* Th2Au (space group I4/mcm): phonons alone in PBEsol, at 300 K electron mean free path at room temperature 2.7 nm
* YScAs2 (space group P4/mmm): phonons alone in PBEsol, at 300 K electron mean free path at room temperature 23.7 nm
* D022 TaAl3 (space group I4/mmm): phonons alone in r2SCAN, at 300 K electron mean free path at room temperature 34.9 nm
* HfCuGe (space group I4/mmm): phonons alone in PBEsol, at 300 K electron mean free path at room temperature 15.5 nm
* KSr2Cu2Br2 (space group P-6m2): phonons alone in PBEsol, at 300 K electron mean free path at room temperature 12.3 nm
* V6IrGa (space group Pm-3): phonons alone in r2SCAN, at 300 K electron mean free path at room temperature 2.2 nm
* KAu2Zn3 (space group P6/mmm): phonons alone in PBEsol, at 300 K electron mean free path at room temperature 11.2 nm
* CsIr2As2 (space group I4/mmm): phonons alone in PBEsol, at 300 K electron mean free path at room temperature 9.8 nm
* LiPt2In (space group P4/mmm): phonons alone in PBEsol, at 300 K electron mean free path at room temperature 23.9 nm
* LiZrSiAs (space group P4/nmm): phonons alone in PBEsol, at 300 K electron mean free path at room temperature 17.0 nm
* LiNiBeSi (space group F-43m): phonons alone in PBEsol, at 300 K electron mean free path at room temperature 12.1 nm
* LiGa2Al2 (space group I4/mmm): phonons alone in PBEsol, at 300 K electron mean free path at room temperature 16.3 nm
* RhPdCuGa (space group F-43m): phonons alone in PBEsol, at 300 K electron mean free path at room temperature 44.2 nm
* ThSe (space group Pm-3m): phonons alone in r2SCAN, at 300 K electron mean free path at room temperature 30.7 nm
* CrB-type YGe (space group Cmcm): phonons alone in r2SCAN, at 300 K electron mean free path at room temperature 7.5 nm
* MgPd2Al (space group Fm-3m): phonons alone in PBEsol, at 300 K electron mean free path at room temperature 17.6 nm
* CaOsSi (space group P4/nmm): phonons alone in PBEsol, at 300 K electron mean free path at room temperature 6.5 nm
* trigonal Ti2C (space group R-3m): phonons alone in PBEsol, at 300 K electron mean free path at room temperature 5.9 nm
* hexagonal ZrRuAs: phonons alone in PBEsol, at 300 K electron mean free path at room temperature 1.2 nm
* TiNb2Au2 (space group I4mm): phonons alone in PBEsol, at 300 K electron mean free path at room temperature 5.4 nm
* ThSb2 (space group P4/nmm): phonons alone in PBEsol, at 300 K electron mean free path at room temperature 11.7 nm
* YZn2Al (space group Fm-3m): phonons alone in PBEsol, at 300 K electron mean free path at room temperature 9.7 nm
* BaAu2H2 (space group P-6m2): phonons alone in PBEsol, at 300 K electron mean free path at room temperature 9.4 nm
* CaYTe2 (space group P4/mmm): phonons alone in PBEsol, at 300 K electron mean free path at room temperature 8.3 nm
* HoZn (space group Pm-3m): phonons alone in PBEsol, at 300 K electron mean free path at room temperature 1.9 nm
* MgNi2P2 (space group I4/mmm): phonons alone in PBEsol, at 300 K electron mean free path at room temperature 7.9 nm
* LuCuSn (space group F-43m): phonons alone in PBEsol, at 300 K electron mean free path at room temperature 22.5 nm
* Th2Al (space group I4/mcm): phonons alone in PBEsol, at 300 K electron mean free path at room temperature 4.0 nm
* Th3Ti2N6 (space group I4/mmm): phonons alone in PBEsol, at 300 K electron mean free path at room temperature 3.4 nm
* Li7Pd2 (space group P-3m1): phonons alone in PBEsol, at 300 K electron mean free path at room temperature 11.3 nm
* BaPd2P2 (space group P4/mmm): phonons alone in r2SCAN, at 300 K electron mean free path at room temperature 13.1 nm
* CaMg2Ga2 (space group I4/mmm): phonons alone in PBEsol, at 300 K electron mean free path at room temperature 8.6 nm